α-cristobalite SiO2(101) with 4.9 single silanols per nm², reaction O-GaMe2* + N2O → O-GaMe(OMe)* + N2 (oxidant's insertion; following O-H* + GaMe3 → O-GaMe2* + CH4; the grafted Ga is bonded to one O and one OH of the surface), 1.63 nm² cell; transition-state theory on r²SCAN+rVV10 (remark: not checked against measurements); log10 surface reaction rate constant (s⁻¹, from the adsorbed state, 300 °C) -4.8; log10 surface reaction rate constant (s⁻¹, from the adsorbed state, 400 °C) -2.2